DFT results

Sc2FePd9 (P4/mmm) by r2SCAN → plasma frequency 3.69 eV, rms Fermi velocity 3.64 ×10⁵ m/s, resistivity times mean free path 15.4 ×10⁻¹⁶ Ω m², lowest plasma frequency 2.93 eV, highest plasma frequency 4.02 eV, resistivity times mean free path along best axis 13.4 ×10⁻¹⁶ Ω m²
IrPd4In5 (P4/mmm) by r2SCAN → plasma frequency 6.32 eV, rms Fermi velocity 9.15 ×10⁵ m/s, resistivity times mean free path 11.8 ×10⁻¹⁶ Ω m², lowest plasma frequency 6.28 eV, highest plasma frequency 6.40 eV, resistivity times mean free path along best axis 11.3 ×10⁻¹⁶ Ω m²
HfTiFeIr (No. 216) by r2SCAN → plasma frequency 3.69 eV, rms Fermi velocity 4.51 ×10⁵ m/s, resistivity times mean free path 17.4 ×10⁻¹⁶ Ω m², spin polarisation of current 73 %
YbAuCd (No. 62) by r2SCAN → plasma frequency 3.49 eV, rms Fermi velocity 3.93 ×10⁵ m/s, resistivity times mean free path 17.2 ×10⁻¹⁶ Ω m², lowest plasma frequency 3.26 eV, highest plasma frequency 3.85 eV, resistivity times mean free path along best axis 13.5 ×10⁻¹⁶ Ω m²
WNi (P21/m) by r2SCAN → plasma frequency 5.42 eV, rms Fermi velocity 4.13 ×10⁵ m/s, resistivity times mean free path 7.95 ×10⁻¹⁶ Ω m², lowest plasma frequency 3.68 eV, highest plasma frequency 6.97 eV, resistivity times mean free path along best axis 5.74 ×10⁻¹⁶ Ω m²
Cr3Te2S2 (C2/m) by r2SCAN → plasma frequency 1.67 eV, rms Fermi velocity 2.66 ×10⁵ m/s, resistivity times mean free path 51.9 ×10⁻¹⁶ Ω m², lowest plasma frequency 1.25 eV, highest plasma frequency 1.92 eV, resistivity times mean free path along best axis 40.4 ×10⁻¹⁶ Ω m²
Ca2LaSi6 (No. 191) by r2SCAN → plasma frequency 5.16 eV, rms Fermi velocity 6.51 ×10⁵ m/s, resistivity times mean free path 12.9 ×10⁻¹⁶ Ω m², lowest plasma frequency 3.30 eV, highest plasma frequency 5.87 eV, resistivity times mean free path along best axis 10.2 ×10⁻¹⁶ Ω m²
Y3ScP4 (No. 13) by r2SCAN → plasma frequency 1.80 eV, rms Fermi velocity 5.78 ×10⁵ m/s, resistivity times mean free path 91.7 ×10⁻¹⁶ Ω m², lowest plasma frequency 1.72 eV, highest plasma frequency 1.93 eV, resistivity times mean free path along best axis 81.1 ×10⁻¹⁶ Ω m²
MgPd3B (No. 9) by r2SCAN → plasma frequency 4.06 eV, rms Fermi velocity 6.46 ×10⁵ m/s, resistivity times mean free path 20.5 ×10⁻¹⁶ Ω m², lowest plasma frequency 3.51 eV, highest plasma frequency 4.77 eV, resistivity times mean free path along best axis 16.0 ×10⁻¹⁶ Ω m²
CaSc3Au4 (No. 166) by r2SCAN → plasma frequency 4.54 eV, rms Fermi velocity 5.43 ×10⁵ m/s, resistivity times mean free path 13.9 ×10⁻¹⁶ Ω m², lowest plasma frequency 3.97 eV, highest plasma frequency 4.81 eV, resistivity times mean free path along best axis 12.6 ×10⁻¹⁶ Ω m²
MgPd9Cu2 (No. 123) by r2SCAN → plasma frequency 5.41 eV, rms Fermi velocity 3.87 ×10⁵ m/s, resistivity times mean free path 8.16 ×10⁻¹⁶ Ω m², lowest plasma frequency 5.06 eV, highest plasma frequency 5.58 eV, resistivity times mean free path along best axis 7.76 ×10⁻¹⁶ Ω m²
Ta3GaN (No. 63) by r2SCAN → plasma frequency 3.83 eV, rms Fermi velocity 4.61 ×10⁵ m/s, resistivity times mean free path 17.5 ×10⁻¹⁶ Ω m², lowest plasma frequency 2.53 eV, highest plasma frequency 4.98 eV, resistivity times mean free path along best axis 11.4 ×10⁻¹⁶ Ω m²